Simulation summary

Within DFT (PBEsol), cubic Al2Pu (No. 227) (remark: not the ground state) is found to have a ΔHf of -0.44 eV per atom. In the lab, Al2Pu (Fd-3m) shows a formation enthalpy of -141.9 kJ/mol.
Within r2SCAN+rVV10, orthorhombic Hf2InYO7 (No. 74) is found to have a ΔHf of -3.32 eV per atom.